With r²SCAN, we obtain for LiGdCuI5 in I-4 a volume of 36.3 Å³ per atom. With r2SCAN+rVV10, we obtain for TiTaC2 in R-3m a density of 9.91 g/cm³, a cohesive energy of 8.10 eV/atom and a states at Fermi level of 0.28 per eV per atom. With r2SCAN+U, we obtain for Na2NiRhO6 in R3 a largest atomic moment of 1.11 μB, a magnetisation of 0.00 T and a lead of parallel spins over the best other order of -9 meV per magnetic atom. With r2SCAN+rVV10, we obtain for Eu2(SO4)F2 in C2/c a volume of 13.5 Å³ per atom.